With r2SCAN meta-GGA, we obtain for the V_O–V_O center in rhombohedral AlLaO3 (defect charge of +2) (remark: such values missed their lab check, which had only other elements) a defect-induced change in the 2p binding energy of one aluminum atom 1.4 Å from the center of the defect (initial-state model, relative to the perfect crystal) of 0.03 eV, a defect-induced change in the 3d binding energy of one lanthanum atom 2.3 Å from the center of the defect (initial-state model, relative to the perfect crystal) of 0.07 eV, a defect-induced change in the 2p binding energy of one aluminum atom 3.0 Å from the center of the defect (initial-state model, relative to the perfect crystal) of 0.30 eV, a defect-induced change in the 2p binding energy of one aluminum atom 3.2 Å from the center of the defect (initial-state model, relative to the perfect crystal) of 0.30 eV and a defect-induced change in the 3d binding energy of one lanthanum atom 3.5 Å from the center of the defect (initial-state model, relative to the perfect crystal) of 0.29 eV.

With r2SCAN meta-GGA, we obtain for the Sc_Al–Mg_Al center in AlN (defect charge of -1) (remark: such values missed their lab check, which had only other elements) an average change in aluminum 2p binding energy from its perfect-crystal value for 2 atoms 2.7 Å from the defect center (initial-state approximation) of -0.66 eV, a defect-induced change in the 2p binding energy of one aluminum atom 3.7 Å from the center of the defect (initial-state model, relative to the perfect crystal) of -0.39 eV, a defect-induced change in the 2p binding energy of one aluminum atom 4.1 Å from the center of the defect (initial-state model, relative to the perfect crystal) of -0.62 eV and an average change in aluminum 2p binding energy from its perfect-crystal value for 2 atoms 4.4 Å from the defect center (initial-state approximation) of -0.56 eV.

With r2SCAN meta-GGA, we obtain for the Ge_Al–Ca_Al center in corundum (Al2O3) (defect charge of 0) (remark: such values missed their lab check, which had only other elements) an average change in aluminum 2p binding energy from its perfect-crystal value for 2 atoms 2.9 Å from the defect center (initial-state approximation) of -0.04 eV and an average change in aluminum 2p binding energy from its perfect-crystal value for 3 atoms 3.0 Å from the defect center (initial-state approximation) of 0.01 eV.